{"formula": "Nb at the (10-13)[1-210] symmetric tilt grain boundary of hcp Ru", "case": "one solute atom per 0.67 nm²", "xc": "r²SCAN", "remark": "not checked against measurements; the host has moments that may be an artifact", "segregation energy to the free surface, referenced to a substitutional solute in bulk Ru, most favourable site on either fracture surface (negative favours segregation) [eV]": -0.52}